First-principles data

GGA-PBEsol predicts that the HfO2(100) surface (P42/nmc) (slab thickness = 8.9 Å) has an electron affinity of 1.80 eV. In the lab, HfO2 (phase not stated) shows an electron affinity of 2.5 eV.
r²SCAN gives the neutral Na vacancy (site 2 of 2) in NaO (P-62m) (supercell of 36 atoms, under sodium-rich conditions) (remark: doubtful: it includes the strain energy of another functional's geometry) a formation energy of 2.89 eV.